With r2SCAN+rVV10, we obtain for an antipolar Pbca ZrO₂ (001) slab in vacuum (6 cation layers) (reference cell for hkl: 10.1 × 5.3 × 5.1 Å, adsorbate loading per face: 2 H₂O per 53 Å²) (remark: not checked against measurements; sensitive to the arrangement of H) an absolute vacuum-level difference between the two surfaces of 0.00 eV and an ionisation potential shift relative to the clean slab (measured from the bulk valence band maximum, averaged over the two faces) of -0.76 eV.
Calculations on a freestanding HfO₂ membrane with (-101) faces and 8 cation layers, derived from the monoclinic P21/c polymorph (each surface carrying 4 added H₂O per 35 Å²) with LDA on r2SCAN+rVV10 geometries (remark: not checked against measurements; some molecules are loosely bound and turn easily; sensitive to the arrangement of H) yield an absolute vacuum-level difference between the two surfaces of 0.00 eV.